Within r²SCAN, a substitutional K impurity at the Si site in GeSi3 (P-4m2) (ordered alloy, 2g site coordinated by 2 Si and 2 Ge, mean distance 2.38 Å) is found to have a shortest K–Si separation, defect charge +1 of 2.93 Å, a potassium displacement from the lattice site in the +1 charge state of 1.06 Å, a shortest K–Si separation, defect charge 0 of 2.99 Å and a potassium displacement from the lattice site in the 0 charge state of 1.14 Å.
Within HSE, a substitutional K impurity at the C site in 3C-SiC is found to have a shortest K–Si separation, defect charge +4 of 2.57 Å, a potassium displacement from the lattice site in the +4 charge state of 0.05 Å, a shortest K–Si separation, defect charge +3 of 2.59 Å, a potassium displacement from the lattice site in the +3 charge state of 0.07 Å, a shortest K–Si separation, defect charge +2 of 2.61 Å and a potassium displacement from the lattice site in the +2 charge state of 0.07 Å.